Calculated properties

Within DFT (r2SCAN), K3PrPm2O6 [C2/m] is found to have a mean atomic volume of 17.6 Å3/atom.

Within DFT (r2SCAN), Au3GeSb [C2/m, No. 12] is found to have a mean atomic volume of 21.6 Å3/atom.